Simulation summary

Q: What does HSE06 ΔSCF on r2SCAN+rVV10 geometries give for a C atom (in C5H2F6O2; bonded to H and 2 C) of reacted hexafluoroacetylacetone (enol) (inserted into a surface Si-Si bond) on Si(100)-(2×1), with one OH and one H on each dimer, and every OH on the same side of the row (coverage 0.85 per nm²) (remark: not checked against measurements; other products may be lower)?
A: The C 1s CLS (ref. C bonded to H and 2 C in Hhfac gas) is -2.39 eV.

Task: estimate the rev-vdW-DF2 result for crystalline Ti(C$_{10}$H$_{19}$BN)Cl$_3$ (molecular crystal, space group P21/c, 4 formula units per primitive cell).
Answer: minimum intermolecular H–H distance 2.25 Å

Task: estimate the RPBE//PBE0-D3(BJ) result for the gas-phase reaction AlH2Cp → AlH + CpH (remark: the same calculation in ωB97M-V missed its lab check on main-group barriers; a bond opens before this saddle, over an unknown barrier).
Answer: activation enthalpy at 298 K (one step) 184.3 kJ mol⁻¹

Q: What does RPBE ΔSCF on r2SCAN+rVV10 geometries give for a surface Ir atom (bonded to 9 Ir, and to N of the adsorbate; 0.1 Å above the adsorbate-free surface's top heavy atom; one of 2 alike) beside intact adsorbed SiMe2(NMe2)2 on bare Ir(111) surface (coverage 0.98 per nm²) (remark: its lab check passed, but had no case like this)?
A: The Ir 4f7/2 core-level binding energy relative to E$_F$ (calibrated against one experimental peak) is 60.58 eV and the Ir 4f7/2 core-level shift with respect to the substrate line is -0.23 eV.

Q: What does a mean-field microkinetic model on rev-vdW-DF2 (worse than guessing on published processes) give for the MoCl$_4$/NH$_3$ thermal ALD process for Mo on Mo(111) (doses: 10 Pa for 2 s then 100 Pa for 10 s, with 5 s purges) (remark: this model missed its lab check; saturation is unsure, as dense layers rebuild the surface; rests on which adsorbates are assumed to crowd each other; the precursor may go on decomposing, so the real window may end far lower; the film may be impure)?
A: The low-temperature edge of the ALD window for temperatures scanned from 50 to 400 °C is 325 °C and the maximum ALD window temperature in a 50–400 °C scan is 400 °C.

Task: estimate the r2SCAN meta-GGA result for an O atom (bonded to 2 In and 1 Ga; 2.97 Å from the defect) at an O vacancy holding one H (charge +1; as H on metal; the missing O was bonded to 2 In and 1 Ga; nearest metals In at 2.1 Å, In at 2.2 Å, Ga at 2.9 Å, Zn at 3.8 Å and Zn at 4.1 Å) in low-density non-crystalline InGaZnO$_4$ (mass density 5.53 g/cm³) (remark: such values missed their lab check; a learned potential made the glass).
Answer: ¹⁷O quadrupole coupling C_Q (eQV_zz/h) 4.92 MHz and η$_Q$ 0.42

Q: What does HSE06+rVV10 on r2SCAN+rVV10 geometries give for one Au atom on free-standing monolayer h-BN with a single B vacancy, at 6% biaxial tension (remark: not checked against measurements; assumes that the spin changes freely; leaving the opening costs more)?
A: The ΔE‡ for passage through the sheet, relative to the landing site is 0.41 eV.

Q: What does optB88-vdW//rev-vdW-DF2 give for Mo$_3$P (molybdenum phosphide) [#121] (remark: not checked against measurements)?
A: The formation enthalpy at 298 K including harmonic vibrational contributions, with solid Mo and black phosphorus as reference states is -0.309 eV atom⁻¹.

Task: estimate the LAK on r2SCAN geometries result for a Ga atom (bonded to 5 O; 3.41 Å from the defect) at interstitial H (charge -1; as H on metal; nearest metals Zn at 1.8 Å, In at 1.9 Å, Zn at 2.4 Å, In at 3.3 Å and Zn at 3.4 Å) in non-crystalline In–Ga–Zn oxide with [In]:[Ga]:[Zn] = 2:1:2 (remark: such values missed their lab check; a learned potential made the glass; usually not the lowest form at this charge).
Answer: quadrupole interaction constant C_Q of the ⁷¹Ga nucleus 15.1 MHz

Task: estimate the LAK on r2SCAN geometries result for Ge (Fd-3m) with In on 1.56% of the Ge sites (6.8×10²⁰ cm⁻³) (periodic array of neutral dopants, at the undoped r2SCAN lattice, no spin-orbit coupling, conduction band edge taken at L) (remark: not checked against measurements).
Answer: Γ-valley offset from the conduction band edge in the undoped material 0.032 eV, doping-induced change in the conduction valley offset E$_Γ$ − E$_c$ 0.002 eV, energy of the Δ valley (0.81 of the way from Γ to X) above the conduction band minimum in the undoped host 0.301 eV and change from undoped to doped in the band-edge-referenced energy of the conduction valley 0.81 of the way from the zone centre to X -0.006 eV

Task: estimate the PBEsol on HSE06 geometries result for $\mathrm{B_{Si}}$-$\mathrm{Ge_{Si}}$ in low quartz (SiO$_2$) (charge 0, spin 1/2, about C1 symmetry, nucleus: Si with 4 O at 1.61 to 1.62 Å, 3.65 Å from the atom with the most spin).
Answer: integrated spin magnetization in the atom's Voronoi volume 0.000 electrons

Task: estimate the ωB97M-V/SMD//B3LYP-D4 result for the aqueous cleavage of the Ge-Sn bond of GeF3-SnH3 (a cluster model of GeSn) by water (3 further explicit waters, in pure water, associative path) (remark: this method missed its lab check).
Answer: electronic part (gas phase) of the Gibbs activation barrier at 25 °C 150.6 kJ mol⁻¹, continuum solvation correction ΔΔG_solv to the free-energy barrier at 25 °C -29.1 kJ mol⁻¹, ΔZPE‡ at 25 °C -0.6 kJ mol⁻¹, thermal enthalpy part of the Gibbs energy barrier at 25 °C -5.8 kJ mol⁻¹ and entropy term (-TΔS) of the free energy barrier at 25 °C 56.7 kJ mol⁻¹